Computed values

[DFT-r2SCAN] amorphous phase of In-Ga-Zn-O with 2:3:1 cation stoichiometry, O atom (bonded to 4 Ga; 2.54 Å from the defect) at an O vacancy holding two H (charge 0; as two H on metals; the missing O was bonded to 1 In, 2 Ga and 1 Zn; nearest metals Ga at 2.0 Å, Ga at 2.2 Å, In at 2.3 Å, Zn at 2.8 Å and Ga at 3.4 Å) (remark: not checked against measurements; a learned potential made the glass; with the core hole its sign may differ): initial-state O 1s core-level shift (CLS) from the mean O binding energy in the defect-free film = 0.05 eV, O 1s binding energy shift in the initial-state approximation, relative to the same atom without the defect = -0.11 eV
[DFT-r2SCAN] a-GaZnO (Ga:Zn = 5:1), O atom (bonded to 3 Ga and 1 Zn; to 2 Ga and 1 Zn without the defect; 3.60 Å from the defect) at interstitial H (charge -1; as a hydroxyl; nearest metals Ga at 2.2 Å, Zn at 2.5 Å, Ga at 2.5 Å, Ga at 2.7 Å and Ga at 3.1 Å) (remark: not checked against measurements; a learned potential made the glass; metals trap two of the electrons; includes a lasting rearrangement of the glass; without the cell's charged background, about 0.2 eV higher per unit of positive charge; with the core hole its sign may differ): initial-state O 1s core-level shift (CLS) from the mean O binding energy in the defect-free film = -0.61 eV, O 1s binding energy shift in the initial-state approximation, relative to the same atom without the defect = -0.18 eV
[DFT-r2SCAN] a-InGaO (In:Ga = 2:1), O atom (bonded to 3 In; 3.52 Å from the defect) at interstitial H (charge -1; as H on metal; nearest metals In at 1.9 Å, In at 1.9 Å, Ga at 2.3 Å, In at 3.2 Å and Ga at 3.3 Å) (remark: not checked against measurements; a learned potential made the glass; usually not the lowest form at this charge; without the cell's charged background, about 0.2 eV higher per unit of positive charge; with the core hole its sign may differ): initial-state O 1s core-level shift (CLS) from the mean O binding energy in the defect-free film = -0.63 eV, O 1s binding energy shift in the initial-state approximation, relative to the same atom without the defect = 0.00 eV
[DFT-r2SCAN] a-GaZnO (Ga:Zn = 1:2), O atom (bonded to 4 Zn; 2.81 Å from the defect) at an O vacancy with one H 3.9 Å away (charge -1; as H on metal; the missing O was bonded to 1 Ga and 3 Zn; the metals nearest to the vacant site are Zn at 1.5 Å, Zn at 1.6 Å, Zn at 1.8 Å, Zn at 2.0 Å and Zn at 3.3 Å) (remark: not checked against measurements; a learned potential made the glass; metals trap two of the electrons, and in HSE06 such forms are almost never as stable as charge +1; without the cell's charged background, about 0.2 eV higher per unit of positive charge; with the core hole its sign may differ): initial-state O 1s core-level shift (CLS) from the mean O binding energy in the defect-free film = 0.08 eV, O 1s binding energy shift in the initial-state approximation, relative to the same atom without the defect = 0.15 eV
[DFT-r2SCAN] a-InGaO (In:Ga = 1:1), O atom (of a hydroxyl; neighbours Ga at 1.94 Å (which has 6 O), In at 2.09 Å (4 O); H at 1.002 Å; 1.0 Å from the defect) at interstitial H (charge -1; as a hydroxyl; nearest metals Ga at 2.3 Å, In at 2.6 Å, In at 2.7 Å, Ga at 2.7 Å and Ga at 2.7 Å) (remark: not checked against measurements; a learned potential made the glass; metals trap two of the electrons, and in HSE06 such forms are almost never as stable as charge +1; includes a lasting rearrangement of the glass; without the cell's charged background, about 0.2 eV higher per unit of positive charge; with the core hole its sign may differ): initial-state O 1s core-level shift (CLS) from the mean O binding energy in the defect-free film = -0.24 eV, O 1s binding energy shift in the initial-state approximation, relative to the same atom without the defect = 0.25 eV
[DFT-r2SCAN] a-InZnO (In:Zn = 1:2), O atom (bonded to 2 In and 2 Zn; 3.20 Å from the defect) at interstitial H (charge -1; as H on metal; nearest metals In at 1.9 Å, Zn at 2.0 Å, In at 2.2 Å, In at 3.2 Å and In at 3.2 Å) (remark: not checked against measurements; a learned potential made the glass; usually not the lowest form at this charge; without the cell's charged background, about 0.2 eV higher per unit of positive charge; with the core hole its sign may differ): initial-state O 1s core-level shift (CLS) from the mean O binding energy in the defect-free film = -0.17 eV, O 1s binding energy shift in the initial-state approximation, relative to the same atom without the defect = -0.07 eV
[DFT-r2SCAN] amorphous In-Ga-Zn oxide (In:Ga:Zn = 2:1:3), O atom (bonded to 1 In, 1 Ga and 2 Zn; 2.64 Å from the defect) at an O vacancy holding one H (charge -1; as H on metal; the missing O was bonded to 2 In and 1 Ga; nearest metals In at 1.9 Å, Ga at 1.9 Å, In at 2.4 Å, Zn at 2.6 Å and Zn at 3.3 Å) (remark: not checked against measurements; a learned potential made the glass; it may ionize in a larger cell; metals trap two of the electrons, and in HSE06 such forms are almost never as stable as charge +1; without the cell's charged background, about 0.2 eV higher per unit of positive charge; with the core hole its sign may differ): initial-state O 1s core-level shift (CLS) from the mean O binding energy in the defect-free film = -0.25 eV, O 1s binding energy shift in the initial-state approximation, relative to the same atom without the defect = 0.11 eV
[DFT-r2SCAN] a-InGaO (In:Ga = 1:5), O atom (bonded to 1 In and 2 Ga; 2.27 Å from the defect) at an O vacancy holding two H (charge +2; as one H on metal and a hydroxyl; the missing O was bonded to 3 Ga; nearest metals Ga at 1.9 Å, Ga at 2.2 Å, Ga at 2.3 Å, In at 3.5 Å and Ga at 3.7 Å) (remark: not checked against measurements; a learned potential made the glass; without the cell's charged background, about 0.2 eV higher per unit of positive charge; with the core hole its sign may differ): initial-state O 1s core-level shift (CLS) from the mean O binding energy in the defect-free film = -0.34 eV, O 1s binding energy shift in the initial-state approximation, relative to the same atom without the defect = 0.22 eV